When the band of the scissor of NH2 bonded to Mo (one mode per cell) at the reacting site after the step O-MoOCl3* + NH3 → O-MoOCl2(NH2)* + HCl (earlier: MoOCl4 binds at O-H and loses Cl as HCl) on Q³ α-cristobalite SiO₂(101) surface (4.9 SiOH nm⁻²) (1.6 nm² cell) is calculated with rev-vdW-DF2 (remark: not checked against measurements; the product may have lower forms), the infrared intensity per cell for polarization perpendicular to the surface is 0.0 km/mol.